DFT results

With PBE, we obtain for YSc3InN5 [R3m] a wavenumber of the lowest-lying optical phonon at the Brillouin zone centre (negative if imaginary) of 85.08 cm⁻¹, an ε∞ (isotropic average) of 10.36 and an orientationally averaged refractive index in the long-wavelength limit of 3.219. With PBEsol, we obtain for Hg₂ZnS₃ [I4̄m2] a wavenumber of the lowest-lying optical phonon at the Brillouin zone centre (negative if imaginary) of 23.70 cm⁻¹. Calculations on Ge₅C₃ [P3m1] with GFN1-xTB (tight binding) (remark: doubtful: this method may have relaxed the cell to another structure than the given one) yield a wavenumber of the lowest-lying optical phonon at the Brillouin zone centre (negative if imaginary) of -569.4 cm⁻¹. With PBEsol, we obtain for baddeleyite (ZrO₂) a wavenumber of the lowest-lying optical phonon at the Brillouin zone centre (negative if imaginary) of 107.1 cm⁻¹. With PBE, we obtain for TaSiC2 [P63mc] a wavenumber of the lowest-lying optical phonon at the Brillouin zone centre (negative if imaginary) of 65.50 cm⁻¹. With PBEsol, we obtain for GaAlP2 [Pmc21] (+2.4% uniaxial strain along [001]) a wavenumber of the lowest-lying optical phonon at the Brillouin zone centre (negative if imaginary) of 76.08 cm⁻¹, an ε∞ (isotropic average) of 9.499 and an orientationally averaged refractive index in the long-wavelength limit of 3.082. Calculations on LiAlTaP₃ [Ama2] with PET-MAD-S 1.6 (machine-learned potential) yield a wavenumber of the lowest-lying optical phonon at the Brillouin zone centre (negative if imaginary) of 25.01 cm⁻¹. Calculations on Ta₂WRu [P4/mmm] with r²SCAN yield a wavenumber of the lowest-lying optical phonon at the Brillouin zone centre (negative if imaginary) of 99.73 cm⁻¹. Calculations on Ga₃As₂Sb [Imm2] ((100) plane strained biaxially by -3%) with revPBE+D3(BJ) yield a wavenumber of the lowest-lying optical phonon at the Brillouin zone centre (negative if imaginary) of 52.54 cm⁻¹. Calculations on BaAg₂Se₂ [I4/mmm] ((001) plane strained biaxially by -1%) with PBE yield a wavenumber of the lowest-lying optical phonon at the Brillouin zone centre (negative if imaginary) of 44.17 cm⁻¹. With PET-MAD-S 1.6 (machine-learned potential), we obtain for NiAl2 [P-3m1] a wavenumber of the lowest-lying optical phonon at the Brillouin zone centre (negative if imaginary) of 189.1 cm⁻¹. Calculations on ZnSiN2 [R3m] (on the lattice of ZnGeN2) with PBEsol yield a wavenumber of the lowest-lying optical phonon at the Brillouin zone centre (negative if imaginary) of 168.9 cm⁻¹. Calculations on ordered In₀.₅Ga₀.₅Se [R3m] (under uniaxial strain of +4.5% in the [11̄00] direction, other dimensions fixed) with r²SCAN+D3(BJ) yield a wavenumber of the lowest-lying optical phonon at the Brillouin zone centre (negative if imaginary) of 46.74 cm⁻¹. Calculations on ordered PtGe₀.₅Si₀.₅ [P4/mmm] with MACE-MPA-0 (machine-learned potential) yield a wavenumber of the lowest-lying optical phonon at the Brillouin zone centre (negative if imaginary) of -56.60 cm⁻¹. With PBE, we obtain for Al₂NP [R3̄m] a wavenumber of the lowest-lying optical phonon at the Brillouin zone centre (negative if imaginary) of 187.5 cm⁻¹. Calculations on theta-Al₂O₃ (under uniaxial strain of +1% in the [010] direction, other dimensions fixed) with PET-OMAD-S (machine-learned potential) yield a wavenumber of the lowest-lying optical phonon at the Brillouin zone centre (negative if imaginary) of 189.6 cm⁻¹. Calculations on Zn₆SeS₂Te₃ [P31m] with PBEsol+D3 yield a wavenumber of the lowest-lying optical phonon at the Brillouin zone centre (negative if imaginary) of 36.23 cm⁻¹. With PET-OMat-S (machine-learned potential), we obtain for cubic BaTiO₃ ((001) plane strained biaxially by +1%) a wavenumber of the lowest-lying optical phonon at the Brillouin zone centre (negative if imaginary) of -289.6 cm⁻¹. Calculations on a freestanding sheet of VTe₂ with LDA yield a wavenumber of the lowest-lying optical phonon at the Brillouin zone centre (negative if imaginary) of 103.0 cm⁻¹. With PBEsol, we obtain for LaAu [Cmcm] a wavenumber of the lowest-lying optical phonon at the Brillouin zone centre (negative if imaginary) of 59.64 cm⁻¹. With PBE, we obtain for LiAg₂Al [P4/mmm] (+1.5% equibiaxial strain in (001), other strain components zero) a wavenumber of the lowest-lying optical phonon at the Brillouin zone centre (negative if imaginary) of 77.51 cm⁻¹. Calculations on Be [P6₃/mmc] with AM05 (remark: doubtful) yield a wavenumber of the lowest-lying optical phonon at the Brillouin zone centre (negative if imaginary) of 495.4 cm⁻¹. Calculations on Ga₇As₆Sb [I4̄m2] with PET-OMat-S (machine-learned potential) yield a wavenumber of the lowest-lying optical phonon at the Brillouin zone centre (negative if imaginary) of 42.18 cm⁻¹. With PBEsol, we obtain for MgSiN₂ [R3m] (using the MgGeN₂ cell parameters) a wavenumber of the lowest-lying optical phonon at the Brillouin zone centre (negative if imaginary) of 210.2 cm⁻¹.